Computed values

We ran r2SCAN on the point defect $\mathrm{K_{i}}$ in c-BN (remark: the guest may have taken a host atom's site; this charge state isn't settled) and found that its nearest-neighbour distance d$_{NN}$ of K (neighbour: N), charge -2 is 2.01 Å.
We ran r2SCAN on the point defect $\mathrm{K_{Al}}$ in ScAl$_7$N$_8$ (Cm, No. 8) (ordered-alloy cell, site 2a, N coordination number 4, mean interatomic distance to these N atoms 1.91 Å) and found that its nearest-neighbour distance d$_{NN}$ of K (neighbour: N), charge -1 is 2.33 Å, its K off-site displacement, q = -1 is 0.21 Å, its nearest-neighbour distance d$_{NN}$ of K (neighbour: N), charge -2 is 2.38 Å and its K off-site displacement, q = -2 is 0.09 Å.
We ran DD-RSH-CAM on the point defect $\mathrm{K_{i}}$ in InN and found that its nearest-neighbour distance d$_{NN}$ of K (neighbour: N), charge +1 is 2.37 Å.